DFT results

Compound	Case	Theory	Remark	Result
AlN(0001), with three F for every four top Al atoms	Cl atom (bonded to Si) of intact adsorbed SiCl4, coverage 1.00 per nm²	PBEsol ΔSCF on r2SCAN+rVV10 geometries	not checked against measurements; the slab has an unscreened polarization field; at best metastable, as a reacted form is lower; a bond of the surface opens	Cl 2p3/2 binding energy minus that of Cl bonded to Si in gaseous SiCl₄ 0.25 eV
gas-phase addition WO2Cl2 + SiCl(CH3)3 → WO(Si(CH3)3(O))Cl3	-	PW6B95-D3(BJ)//ωB97X-D3(BJ)	not checked against measurements	enthalpy of activation at 298 K (singlet pathway, from separated reactants) 54.5 kJ mol⁻¹
Si–Ge oxidation by HO₂⁻(aq) in SiGe modeled as the Si(OH)₃-Ge(SiH₃)₃ cluster	alternative path (not the lowest found) via multi-step oxidation, 3 extra explicit waters, 1 M etchant	LC-ωPBE-D3(BJ)/SMD//B3LYP-D4	this method missed its lab check; ωB97M-V's barriers for Ge and SiGe are far above those from measured etch rates	Gibbs energy of activation at 25 °C taken as the largest increase from the reactants or any preceding minimum 51.8 kJ mol⁻¹
γ-InSe (R3m) doped with Zn on 3.12% of the In sites (5.3×10²⁰ cm⁻³)	bulk layered material, dopants in the neutral charge state, periodically repeated, on the site beside 3 Se and 1 In below the midplane of its layer (along z), pristine-host r2SCAN+rVV10 cell, 3m point symmetry, without SOC	r2SCAN on r2SCAN+rVV10 geometries	not checked against measurements; another form is close in energy, and other methods may prefer it	rigid-band Fermi energy measured downward from the valence band edge of the dopant-free host at matched hole density 0.312 eV; g(E_F) of the undoped host in the rigid-band model at equal hole concentration 2.9e+21 per eV per cm³
initially bare Cu2O(111), after adsorbing 4.8 HBr per nm²	1.24 nm² cell	r2SCAN+rVV10	a rebuilt layer, which a real surface needn't reach; from a provisional projection	bond-averaged H-O ICOHP for added H atoms with O coordination number 1 -8.72 eV; mean ICOBI per H–O bond, added H with 1 O neighbours 0.70
monoclinic hafnium oxide	La-C pair (LaHf–CO), O site with 3 Hf ligands, mean bond length 2.08 Å, net spin moment 2 μB when the charge is +1 and 1 μB when it is 0, metastable geometry at charge 0	DFT (r2SCAN)	it has rearranged away from the named sites; one charge is never the lowest (negative U); the host also self-traps holes; from an extrapolated curve; such barriers missed their lab check, and real ones can be far lower	classical activation energy for hole capture at charge 0, from the CC diagram 0.31 eV
CO adsorbed on the clean m-ZrO₂(001) surface	intact molecule, surface coverage 0.93 nm^-2	r2SCAN+rVV10	the surface is metastable, as it has a lower form; a bond of the surface opens	shortest bond from adsorbate C to surface Zr 2.25 Å; shortest bond from adsorbate O to surface Zr 2.12 Å; shortest bond from adsorbate C to surface O 1.31 Å; largest change in C-O bond length on adsorption 0.142 Å
CH₃CH(CH₃)NH* on Al/Cu-terminated η2-CuAl(001), Miller indices in the b < c < a setting	-	r2SCAN+rVV10//rev-vdW-DF2	the same calculation in rev-vdW-DF2 missed its lab check	formation energy E_f with respect to gaseous CH₄, NH₃ and H₂ 0.90 eV
a free-standing (100) film of 6 cation layers cut from polar orthorhombic (Pca21) Hf0.5Zr0.5O2	polar axis c, Hf and Zr in alternate planes, 1×2 cell, bare, doped with 2 Lu for Hf and 1 O vacancy per 51 Å² cell, dopants in the outermost cation layer at the face with the lower vacuum level before doping	PBEsol on r2SCAN+rVV10 geometries	the same calculation in r2SCAN+rVV10 missed its lab check; the doped film is only metastable; includes a rearrangement of a face with the dopants in the middle	energy change on moving Lu from the film's middle to the site, negative if favorable -0.300 eV per Lu
4H-SiC(0001):H, one H per outermost Si atom	recoil ejection of SiH from the surface, COM kick to SiH along the outward normal, E_recoil = 13.21 eV, 3 Si-C bonds to slab, group's Si at depth 1.49 Å from topmost atom, A_cell = 0.98 nm², T = 0 K, one run	r2SCAN molecular dynamics	-	maximum restoring force on SiH 8.37 eV/Å; distance risen by the SiH when the restoring force peaks 1.06 Å; emission angle θ with respect to the surface normal as the SiH comes clear 3 deg; lateral KE of the ejected SiH as it comes clear 0.00 eV; kinetic energy of the SiH group about its centre of mass as it comes free 0.17 eV; lattice kinetic energy as the departing SiH clears the slab 1.51 eV
bare β-Si3N4(0001)	C atom (bonded to 3 F and C; one of 2 alike) of intact adsorbed hexafluoroacetylacetone (enol), coverage 0.67 per nm²	r2SCAN ΔSCF on r2SCAN+rVV10 geometries	its lab check passed, but had no case like this; the surface is metastable, as it has a lower form; at best metastable, as a reacted form is lower	binding energy E_b of the carbon 1s level with respect to the vacuum level of the surface without adsorbates (calibrated to one measured line) 297.60 eV
reaction MoHCp(CO)3* + O* → MoH(CO)3* + cyclo[CH(O)CHCHCHCH]* on Mo(110) precovered with 11.4 O per nm²	simulation cell of 1.75 nm² in the surface plane	optB88-vdW//rev-vdW-DF2	the same calculation in rev-vdW-DF2 missed its lab check on clean surfaces' barriers; a bond is so stretched that an adsorbate may be little more than its pieces; it may split as it lands; the layer rearranges into a lower form than its reference; the layer has a lower arrangement that the search missed; the barrier may be far too high, as the path may not begin at the reactant's lowest pose; only an estimate, as no saddle converged	energy barrier measured from the isolated adsorbed reactants 3.41 eV